{"compound": "interstitial H near the interface of nitrided SiO2 on 4H-SiC(11-20)", "system": "site in a-SiO2 at 1.5 Å from interface no. 2, bound to 1 N in the +1 state and to 1 Si in the -1 state", "method": "HISS", "remark": "one site in one model; its depth differs with its charge; the same calculation in HSE06 missed its lab check", "trap energy ET − EV for the +1/-1 transition, with EV of 4H-SiC [eV]": 2.86}